{"compound": "pyrite ferrous disulfide", "space_group": "Pa-3", "system": "pressure: 15 GPa", "measured": "FeS2 (Pa-3) at ambient pressure: Debye temperature = 630 K (representative value); FeS2 (pyrite, Pa-3) at ambient pressure: Poisson's ratio = 0.15, longitudinal speed of sound = 8.1 km/s, transverse speed of sound = 5.45 km/s", "method": "DFT (PBEsol)", "Hill-averaged Poisson ratio": 0.212, "longitudinal acoustic velocity (polycrystalline average) [km s⁻¹]": 9.319, "vt (polycrystal) [km s⁻¹]": 5.636, "θD^el [K]": 815.6}
{"compound": "IrRhNiAl3", "space_group": "P4mm", "method": "DFT (PBEsol)", "Hill-averaged Poisson ratio": 0.314, "longitudinal acoustic velocity (polycrystalline average) [km s⁻¹]": 5.898, "vt (polycrystal) [km s⁻¹]": 3.072, "θD^el [K]": 437.9}
{"compound": "PtK2", "space_group": "Fm-3m", "method": "DFT (PBEsol)", "Hill-averaged Poisson ratio": 0.298, "longitudinal acoustic velocity (polycrystalline average) [km s⁻¹]": 2.513, "vt (polycrystal) [km s⁻¹]": 1.347, "θD^el [K]": 137.0}
{"compound": "plumbous bromide (PbBr2)", "space_group": "Fm-3m", "method": "DFT (PBEsol)", "Hill-averaged Poisson ratio": 0.373, "longitudinal acoustic velocity (polycrystalline average) [km s⁻¹]": 2.843, "vt (polycrystal) [km s⁻¹]": 1.279, "θD^el [K]": 135.2}